Calculated properties

According to r2SCAN with HSE06 band edges, a substitutional Mg impurity at the Sc site (MgSc) in orthorhombic Sc₂W₃O₁₂ (at the chemical potential limit most favorable to the defect) has a formation energy with Fermi level at valence band top (charge +1) of 2.08 eV, a formation energy with Fermi level at valence band top (charge 0) of 2.42 eV and a formation energy with Fermi level at valence band top (charge -1) of 3.74 eV.

At the HSE06 level, K on Ba's site in BaCa2MgSi2O8 (space group P-3) (remark: further charges may be stable) shows a transition level above valence band (0/-1) of 0.79 eV and a transition level below conduction band (0/-1) of 6.15 eV.

According to r2SCAN, the (111) surface of UAl2 (space group Fd-3m) (ending in U over Al) has a work function of 3.36 eV.

At the r2SCAN level, a dilute Ge solute in Cu2MnAl Heusler alloy (space group Fm-3m) (remark: it replaces Al; with a chemical potential of -0.54 eV for the replaced atom) shows a heat of solution from its element of 0.32 eV.

According to r2SCAN, Al1 Cu1 Pt2(001) (space group P4/mmm) (terminated by CuAl over 2 Pt and, on the other side, terminated by 2 Pt over CuAl) has a mean surface energy of 2.25 J/m² and a mean tensile surface stress averaged over directions of 1.9 N/m.

According to r2SCAN, C on Si's site next to Mg on Si's site in alpha-quartz SiO2 (space group P3221) (remark: C_Si–Mg_Si can rearrange into a lower defect) has a binding energy (positive if they attract) (C_Si(0) + Mg_Si(-1) → C_Si–Mg_Si(-1)) of 0.94 eV and a binding energy (positive if they attract) (C_Si(0) + Mg_Si(-2) → C_Si–Mg_Si(-2)) of 0.90 eV.

According to r2SCAN, Fe6 Ge5(110) (space group C2/m) (terminated by half a layer of FeGe over Ge) has a work function of 4.44 eV.

According to r2SCAN, Bi1 Cu1 O1 Te1(101) (space group P4/nmm) (terminated by Bi over CuO) has a work function of 3.61 eV.

According to r2SCAN, a disordered solid solution of CuAl₀.₅Sc₀.₅O₂ (space group P6₃/mmc) has a mixing energy of 44.6 meV/atom, an interaction parameter of 0.714 eV per shared site, a density of 4.84 g/cm³ and a volume above Vegard's law of 0.1 %.

At the HSE06 level, a defect pair of a substitutional B impurity at the C site and a substitutional N impurity at the C site (BC–NC) in 4H-SiC (remark: shallow levels aren't counted) shows a highest stable charge of 1 e and a lowest stable charge of 0 e.

At the r2SCAN+U level, a disordered solid solution of LaTi₀.₅Rh₀.₅O₃ (space group Pnma) shows a mean nearest neighbour distances (Ti–O) of 1.98 Å and a mean nearest neighbour distances (Rh–O) of 2.17 Å.

At the r2SCAN+U level, Ca1 O3 V1(010) (space group P1̄) (terminated by O over Ca, from the bulk band edges) shows an ionization energy of 2.77 eV.

According to r2SCAN, the (210) surface of LaInF6 (space group Fm-3m) (ending in F over F and LaInF2) has a surface energy of 0.76 J/m2.

At the r2SCAN level, M-type GdTaO₄(110) (space group C2/c) (terminated by GdO over O, from the bulk band edges) shows an ionization energy of 5.55 eV.

At the HSE06 level, a substitutional Si impurity at the Ga site (SiGa) in ordered Ga₀.₅Al₁.₅O₃ (space group P1̄) (remark: further charges may be stable) shows a transition level above valence band (+1/0) of 5.73 eV and a transition level below conduction band (+1/0) of 0.07 eV.

According to PBE0, a defect pair of a substitutional W impurity at the Hf site and a vacant Hf site (WHf–VHf) in ordered Hf₀.₅Zr₀.₅O₂ (space group Pc) (modeled as an ordered alloy) (remark: W_Hf–v_Hf can rearrange into a lower defect; v_Hf can rearrange into a lower defect; a level of W_Hf–v_Hf may be missing) has a binding energy (positive if they attract) (W_Hf(+2) + v_Hf(-4) → W_Hf–v_Hf(-2)) of 1.70 eV and a binding energy (positive if they attract) (W_Hf(+1) + v_Hf(-4) → W_Hf–v_Hf(-3)) of 0.87 eV.

At the HSE06 level, a vacant N site (VN) in ordered Sc₀.₂₅Ga₀.₇₅N (space group Cm) (Wyckoff position 2a (0.06, 0, 0.71)) (remark: further charges may be stable) shows a zero phonon line (electron capture at charge +2) of 2.46 eV, a relaxation energy (electron capture at charge +2) of 0.83 eV, a mean phonon energy (electron capture at charge +2) of 43 meV, a lower bound on the Huang Rhys factor (electron capture at charge +2) of 19.3, a classical barrier to nonradiative capture (electron capture at charge +2) of 0.80 eV and an emission peak if radiative (electron capture at charge +2) of 1.63 eV.

According to r2SCAN+rVV10, Br3 Np1 (space group Cmcm) has an exfoliation energy of 15.5 meV/Å², an exfoliation energy of 73 meV/atom and a layer ionisation energy of 5.79 eV.

According to r2SCAN+rVV10 with HSE06 band edges, a vacant Sb site (VSb) in Ge1 Sb2 Te4 (space group R3m) (Wyckoff position 3a (0, 0, 0.24)) (remark: Its formation energy is below zero at every Fermi level, so either the crystal takes up this defect in bulk, or a competing phase that would limit it isn't listed) has a transition level above valence band (0/-1) of 0.00 eV, a transition level below conduction band (0/-1) of 0.40 eV, a transition level above valence band (-1/-2) of 0.00 eV, a transition level below conduction band (-1/-2) of 0.40 eV, a transition level above valence band (-2/-3) of 0.01 eV and a transition level below conduction band (-2/-3) of 0.39 eV.

At the r2SCAN level, Al4 Fe1 Ge2 Y2(103) (space group I4/mmm) (terminated by Y over Al) shows a work function of 3.18 eV.

According to r2SCAN, Pt1 Sc1 Zn2(010) (space group Pmmn) (terminated by ScPt over Zn and, on the other side, terminated by Zn over Zn) has a mean surface energy of 1.51 J/m² and a mean tensile surface stress averaged over directions of 0.6 N/m.

According to r2SCAN, a neutral vacant S site (VS) in Cu3 S1 Se3 Ta1 (space group R3m) (in the sulfur-rich limit) has a unrelaxed formation energy of 4.45 eV and a change of net moment of 0.0 μB.

At the HSE06 level, diffusion of the Si_Cd-Vac_Cd complex in zinc-blende CdTe (space group F4̄3m) (charge state 0) shows a migration barrier (in all three dimensions) of 2.00 eV and a top of the highest hop in which the guest moves of 2.00 eV.

At the PBE0 level, a defect pair of a substitutional S impurity at the O site and the Li interstitial (S_O–Liᵢ) in beta-Ga₂O₃ (space group C2/m) shows a transition level above valence band (+3/+1) of 1.69 eV.